Crystal; Case; Functional; Remark; Mean static electronic polarisability [Å³]
gaseous AsMe2(OSiMe3); name: dimethyl(trimethylsiloxy)arsine; ωB97M-V without VV10//ωB97X-D3(BJ); not checked against measurements; 18.4
gaseous Ru(acac)2(cod); name: bis(acetylacetonato)(1,5-cyclooctadiene)ruthenium; ωB97M-V without VV10//ωB97X-D3(BJ); not checked against measurements; 39.2
gaseous BMe2(tBu); name: (tert-butyl)dimethylborane; ωB97M-V without VV10//ωB97X-D3(BJ); not checked against measurements; 13.4
gaseous Co(vtms)(CO)2(NO); name: dicarbonyl(nitrosyl)(vinyltrimethylsilane)cobalt; ωB97M-V without VV10//ωB97X-D3(BJ); "not checked against measurements; spin-contaminated"; 23.9
gaseous VCl3(NiPr2); name: trichloro(diisopropylamido)vanadium; ωB97M-V without VV10//ωB97X-D3(BJ); not checked against measurements; 24.5
gaseous Ge(Me-amd)2; name: bis(N,N'-dimethylacetamidinato)germanium; ωB97M-V without VV10//ωB97X-D3(BJ); not checked against measurements; 25.2